Calculated properties

## La3AlS6 (R3)
OFR2 results
remark: doubtful
directionally averaged hole effective mass (harmonic mean): 0.897 m0

## monoclinic BaSr3Sn2O8 (Cm)
MGGAC results
remark: doubtful
directionally averaged hole effective mass (harmonic mean): 5.080 m0

## monoclinic Cd6SSe4Te (C2)
r2SCAN+SOC results
directionally averaged hole effective mass (harmonic mean): 0.231 m0

## monoclinic RbKBa4Bi2O10 (C2/m)
r2SCAN+D4 results
remark: doubtful
directionally averaged hole effective mass (harmonic mean): 1.848 m0

## NaPbIrH6 (F-43m)
HISS results
remark: doubtful
directionally averaged hole effective mass (harmonic mean): 1.021 m0

## monoclinic W2Se3Te (P2/m), freestanding sheet, 1 ML
TASK results
directionally averaged hole effective mass (harmonic mean): 0.416 m0

## tetragonal Cu2CdSiS4 (I-42m)
r2SCAN+SOC results
directionally averaged hole effective mass (harmonic mean): 0.651 m0

## trigonal Al6As5N (P31m)
PBEsol results
directionally averaged hole effective mass (harmonic mean): 0.299 m0
G_H: 43.01 GPa
polycrystalline Young's modulus (Hill): 110.3 GPa
highest zone-center phonon frequency of the computed cell: 590.3 cm^-1
median energy of optical excitations: 4.249 eV
ΔE_mix vs. P63mc AlN and P63mc AlAs: 92.09 meV/atom